{"compound": "RbInH2", "space_group": "Cmcm", "method": "r²SCAN shifted to the HSE06 gap", "index of refraction for a-polarized light (589 nm)": 2.05, "index of refraction along b at a wavelength of 589 nm": 2.12, "refractive index for 589 nm light polarised parallel to the c-axis": 3.54}
{"compound": "NiMn(OH)2Cl2", "space_group": "P3m1", "method": "r²SCAN+U+rVV10 shifted to the HSE06 gap", "index of refraction at 589 nm for light polarized perpendicular to the c-axis": 1.86, "refractive index for 589 nm light polarised parallel to the c-axis": 1.85}
{"compound": "Dy3BeCrS7", "space_group": "P63", "method": "r²SCAN shifted to the HSE06 gap", "index of refraction at 589 nm for light polarized perpendicular to the c-axis": 2.89, "refractive index for 589 nm light polarised parallel to the c-axis": 3.07}
{"compound": "LaYCu2O4", "space_group": "P-3m1", "method": "r²SCAN shifted to the HSE06 gap", "index of refraction at 589 nm for light polarized perpendicular to the c-axis": 2.19, "refractive index for 589 nm light polarised parallel to the c-axis": 2.03}
{"compound": "Cs2SiTe2S", "space_group": "C2/m", "method": "r²SCAN+rVV10 shifted to the HSE06 gap", "index of refraction along b at a wavelength of 589 nm": 2.03, "n(589 nm) at 57° from c": 2.21, "refractive index at 589 nm for light polarized at 19° to a": 2.35}
{"compound": "C10H8Cl2Cu2N2", "space_group": "P-1", "method": "r²SCAN+rVV10 shifted to the HSE06 gap", "refractive index at 589 nm for light polarized at 21° to a": 1.72, "n(589 nm) at 33° from c": 2.10, "RI at 589 nm (vibration direction 59° from b)": 2.20}
{"compound": "K2TlUSe4", "space_group": "P2/m", "method": "r²SCAN+rVV10 shifted to the HSE06 gap", "refractive index at 589 nm nearly normal to the bc plane": 2.54, "index of refraction along b at a wavelength of 589 nm": 3.02, "n(589 nm) at 8° from c": 3.29}
{"compound": "Cs2GeP2", "space_group": "Ibam", "method": "r²SCAN+rVV10 shifted to the HSE06 gap", "index of refraction for a-polarized light (589 nm)": 2.50, "index of refraction along b at a wavelength of 589 nm": 2.55, "refractive index for 589 nm light polarised parallel to the c-axis": 2.91}
{"compound": "LaYTe3", "space_group": "Cmcm", "method": "r²SCAN+rVV10 shifted to the HSE06 gap", "index of refraction for a-polarized light (589 nm)": 3.53, "index of refraction along b at a wavelength of 589 nm": 3.40, "refractive index for 589 nm light polarised parallel to the c-axis": 3.42}
{"compound": "CaLa2ZrO6", "space_group": "R3", "method": "r²SCAN shifted to the HSE06 gap", "index of refraction at 589 nm for light polarized perpendicular to the c-axis": 2.03, "refractive index for 589 nm light polarised parallel to the c-axis": 1.98}
{"compound": "PdTcI6", "space_group": "C2/m", "method": "r²SCAN+rVV10 shifted to the HSE06 gap", "refractive index at 589 nm approximately along c*": 2.98, "index of refraction for a-polarized light (589 nm)": 3.11, "RI at 589 nm (vibration direction 8° from b)": 3.45}
{"compound": "Li4SmTb3Se8", "space_group": "R-3m", "method": "r²SCAN shifted to the HSE06 gap", "index of refraction at 589 nm for light polarized perpendicular to the c-axis": 2.73, "refractive index for 589 nm light polarised parallel to the c-axis": 2.57}